compound	case	method	remark	result
adsorbed atomic Cl on Si-terminated NbSi2(10-12) precovered with 16.3 × 10¹⁴ F atoms/cm²	surface cell area 1.53 nm²	RPBE//rev-vdW-DF2	the same calculation in rev-vdW-DF2 missed its lab check on clean surfaces; the surface itself rearranges; the layer has a lower arrangement that the search missed; may include a further rebuilding of the surface	adsorption energy (negative if bound) -2.11 eV
CF2/Nb(110), clean surface	not dissociated, surface concentration 0.81E14 cm-2	vdW-DF2	the same calculation in r2SCAN+rVV10 missed its lab check; at best metastable, as a reacted form is lower in r2SCAN+rVV10	adsorption energy (negative if bound) -2.20 eV
SiH3(NMe2) adsorbed on fluorinated monoclinic ZrO2(001), with 7.5 bridging F per nm²	not dissociated, surface concentration 0.93E14 cm-2	HSE06-D3//r2SCAN+rVV10	not checked against measurements	adsorption energy (negative if bound) -1.30 eV
Co(CO)3(NO) adsorbed on Co/Si-terminated CoSi(100) precovered with 13.7 Si per nm²	1.17 nm² cell	RPBE//rev-vdW-DF2	the same calculation in rev-vdW-DF2 missed its lab check on clean surfaces; an adsorbed state may be short-lived	adsorption energy (negative if bound) -0.24 eV
O2 adsorbate on fluorinated anatase TiO2(001), σ(terminal F) = 4.7 nm⁻²	not dissociated, surface concentration 0.78E14 cm-2	RPBE-D3//r2SCAN+rVV10	not checked against measurements; the real surface's reconstruction is left out	adsorption energy (negative if bound) -0.11 eV
SiCl4 adsorbed on Si-terminated NiSi2(111) precovered with 15.6 Ni per nm²	1.15 nm² cell	optB88-vdW//rev-vdW-DF2	the same calculation in rev-vdW-DF2 missed its lab check on clean surfaces	adsorption energy (negative if bound) -0.88 eV
cyclo[C(CH3)CH2CH2CH2CH] adsorbate on Al-terminated D023-ZrAl3(110)	-	r2SCAN+rVV10//rev-vdW-DF2	the same calculation in rev-vdW-DF2 missed its lab check	adsorption energy (negative if bound) -0.85 eV; formation energy (against CH4(g) and H2(g)) 5.09 eV
SiH(NMe2)3 adsorbed on hydroxylated monoclinic HfO2(001), with 7.6 bridging OH per nm²	coverage 0.95 per nm², intact	rev-vdW-DF2//r2SCAN+rVV10	not checked against measurements	adsorption energy (negative if bound) -0.92 eV
acetic acid adsorbed on GaN(0001), with three F for every four top Ga atoms	not dissociated, surface concentration 0.95E14 cm-2	ωB97M-V//r2SCAN+rVV10	not checked against measurements; the slab has an unscreened polarization field; a bond of the surface opens	adsorption energy (negative if bound) -2.19 eV
H2O on Mo(321) with 7.2 preadsorbed Br atoms per nm²	surface cell area 1.11 nm²	r2SCAN+rVV10//rev-vdW-DF2	the same calculation in rev-vdW-DF2 missed its lab check on clean surfaces	adsorption energy (negative if bound) -0.83 eV; change in adsorption energy from the clean surface (positive if weaker) 0.15 eV
BF3 adsorbed on Cl-terminated Si(111), with one Cl on each top Si atom	not dissociated, surface concentration 0.87E14 cm-2	ωB97M-V//r2SCAN+rVV10	not checked against measurements	adsorption energy (negative if bound) -0.18 eV
Si2H6 on freestanding 1L-WS2	not dissociated, surface concentration 0.72E14 cm-2	RPBE-D3//r2SCAN+rVV10	not checked against measurements	adsorption energy (negative if bound) -0.36 eV
Ru(EtCp)2 adsorbed on hydroxylated wurtzite ZnO(0001), with 5.6 bridging OH per nm²	not dissociated, surface concentration 0.92E14 cm-2	ωB97M-V//r2SCAN+rVV10	not checked against measurements; the slab has an unscreened polarization field	adsorption energy (negative if bound) -1.19 eV
HNMe2 adsorbed on graphite(0001)	not dissociated, surface concentration 0.77E14 cm-2	r2SCAN+rVV10	-	adsorption energy (negative if bound) -0.35 eV
MoCl5 adsorbed on the Si-terminated Mo3Si(110) surface pre-covered by 7.4 Cl nm⁻²	surface cell area 1.35 nm²	RPBE//rev-vdW-DF2	the same calculation in rev-vdW-DF2 missed its lab check on clean surfaces; the layer rearranges into a higher form than its reference, and a lower one may exist	adsorption energy (negative if bound) 0.62 eV
SiCl4 adsorbed on Si-terminated CoSi2(111) precovered with 2.7 Me-amd per nm²	1.49 nm² cell, Me-amd: N,N'-dimethylacetamidinate	RPBE//rev-vdW-DF2	the same calculation in rev-vdW-DF2 missed its lab check on clean surfaces; the layer has a lower arrangement that the search missed	adsorption energy (negative if bound) -0.16 eV
(CH3)3CNH2/Ir(111) with 1.9 EtCp nm⁻² preadsorbed	surface cell area 1.61 nm²	RPBE//rev-vdW-DF2	the same calculation in rev-vdW-DF2 missed its lab check on clean surfaces	adsorption energy (negative if bound) 0.06 eV
Al(CH3CH(CH2)CH3)2Cl adsorbed on a (10-11)-oriented, aluminum-terminated Ni2Al3 substrate	-	r2SCAN+rVV10//rev-vdW-DF2	the same calculation in rev-vdW-DF2 missed its lab check	adsorption energy (negative if bound) -2.07 eV; formation energy (against Al(s), CH4(g), HCl(g) and H2(g)) 2.55 eV
EtSH adsorbed on chlorinated α-Al2O3(0001), with 5.1 terminal Cl and 5.1 bridging OH per nm²	not dissociated, surface concentration 0.73E14 cm-2	rev-vdW-DF2//r2SCAN+rVV10	not checked against measurements	adsorption energy (negative if bound) -0.57 eV
SiH3N(CH3)2 on Ti-covered, Si-terminated TiSi2(111) (C54 phase, Ti coverage 17.6 nm⁻²)	surface cell area 1.36 nm²	optB88-vdW//rev-vdW-DF2	the same calculation in rev-vdW-DF2 missed its lab check on clean surfaces; the program warned about an electronic state; an adsorbed state may be short-lived; it may split as it lands	adsorption energy (negative if bound) -2.65 eV
adsorbed HBr on a bare monoclinic WO3 (001) surface	not dissociated, surface concentration 0.92E14 cm-2	HSE06-D3//r2SCAN+rVV10	not checked against measurements; at best metastable, as a reacted form is lower in r2SCAN+rVV10	adsorption energy (negative if bound) -0.58 eV
SiHCl3 adsorbed on Si-terminated tetragonal MoSi2(112) precovered with 19.4 Mo per nm²	1.24 nm² cell	rev-vdW-DF2	this method missed its lab check on clean surfaces; an adsorbed state may be short-lived; it may split as it lands	adsorption energy (negative if bound) -1.16 eV
Ru(dmpd)2 adsorbed on Ru(0001)	dmpd: 2,4-dimethylpentadienyl	optB88-vdW//rev-vdW-DF2	the same calculation in rev-vdW-DF2 missed its lab check	adsorption energy (negative if bound) -1.42 eV
RuCp2 adsorbed on Ge(110), with one H on each top Ge atom	not dissociated, surface concentration 0.74E14 cm-2	RPBE-D3//r2SCAN+rVV10	not checked against measurements	adsorption energy (negative if bound) -0.42 eV
Si2Cl6 adsorbed on Ni-terminated δ-Ni2Si(100) (axes b < a < c) precovered with 1.9 PF3 per nm²	surface cell area 1.05 nm²	rev-vdW-DF2	this method missed its lab check on clean surfaces	adsorption energy (negative if bound) -1.16 eV; change in adsorption energy from the clean surface (positive if weaker) -0.05 eV
SiH2Cl2 on the (111) face of fluorinated bixbyite In2O3 with 10.1 F/nm²	not dissociated, surface concentration 0.56E14 cm-2	HSE06-D3//r2SCAN+rVV10	not checked against measurements; one of several forms of this termination; at best metastable, as a reacted form is lower in r2SCAN+rVV10	adsorption energy (negative if bound) -0.77 eV
RhCp(CO)2 adsorbed on Rh(211) precovered with 7.9 NH per nm²	surface cell area 1.78 nm²	r2SCAN+rVV10//rev-vdW-DF2	the same calculation in rev-vdW-DF2 missed its lab check on clean surfaces; an adsorbate's ring lies on the surface, and has nearly left its metal; the slab's lower magnetic state isn't used	adsorption energy (negative if bound) -3.75 eV
CH3 adsorbed on the Al-terminated Al3Ta(110) surface pre-covered by 7.2 Br nm⁻²	surface cell area 1.4 nm²	r2SCAN+rVV10//rev-vdW-DF2	the same calculation in rev-vdW-DF2 missed its lab check on clean surfaces; the surface itself rearranges; the layer rearranges into a lower form than its reference; may include a further rebuilding of the surface	adsorption energy (negative if bound) -1.63 eV; change in adsorption energy from the clean surface (positive if weaker) 0.31 eV
Al(C2H5)3 adsorbed on Al-terminated θ-CuAl2(001) precovered with 1.1 iPr-amd per nm²	1.83 nm² cell, iPr-amd: N,N'-diisopropylacetamidinate	optB88-vdW//rev-vdW-DF2	the same calculation in rev-vdW-DF2 missed its lab check on clean surfaces; the surface itself rearranges; the layer rearranges into a higher form than its reference, and a lower one may exist	adsorption energy (negative if bound) -1.35 eV
Sn(NMe2)4 adsorbed on bare hexagonal La2O3(0001)	coverage 0.83 per nm², intact	RPBE-D3//r2SCAN+rVV10	not checked against measurements	adsorption energy (negative if bound) -1.87 eV
Ti(CH3)Cl3 adsorbed on the Al-terminated (110) face of Al3Ti after preadsorption of 3.6 CH3CH(CH2)CH3 species per nm²	surface cell area 1.4 nm²	RPBE//rev-vdW-DF2	the same calculation in rev-vdW-DF2 missed its lab check on clean surfaces	adsorption energy (negative if bound) 0.31 eV
NH2 on clean sphalerite-structure ZnS(110)	not dissociated, surface concentration 0.82E14 cm-2	RPBE-D3//r2SCAN+rVV10	the same calculation in r2SCAN+rVV10 missed its lab check	adsorption energy (negative if bound) -1.07 eV